[r2SCAN] tetragonal Ca2H4SrTe (#123), gap: HSE06, wavelength: 589, thickness: 500: computed Kane energy of the transition across the least direct gap = 0.01 eV
[r2SCAN] K2SnGe2O7 (C2/c), gap: HSE06, wavelength: 589, thickness: 500: computed Kane energy of the transition across the least direct gap = 0.77 eV
[r2SCAN] orthorhombic BeO3Si (#39), gap: G0W0, wavelength: 160, thickness: 500: computed Kane energy of the transition across the least direct gap = 0.00 eV